Calculated properties

Ru(0001), with a full layer of H in fcc hollows, surface Ru atom (bonded to 2 H and 9 Ru, and to Sn of the adsorbate; 0.1 Å above the adsorbate-free surface's top heavy atom) beside reacted Sn(NMe2)4 (split into C6H18N3Sn (on Ru) and C2H7N (with H from the slab, with no bond to the surface)), coverage 0.99 per nm² | r2SCAN+rVV10 (remark: other products may be lower) | minimum bond distance r_min(Ru–H): 1.80 Å | maximum bond distance r_max(Ru–H): 1.82 Å | smallest bond length d(Ru–Ru): 2.64 Å | maximum bond distance r_max(Ru–Ru): 2.77 Å | d(Ru–Sn_ads): 2.73 Å